Calculated properties

formula, symmetry, case, theory, bulk modulus [GPa], expt.
copper aluminum sulfide (CuAlS2), #84, -, PET-OMat-S (machine-learned potential), 9, "CuAlS2 (chalcopyrite, I-42d): bulk modulus = 94 GPa"
LaOSc, #129, with the lattice vectors of LaAlO, PBEsol, 75, -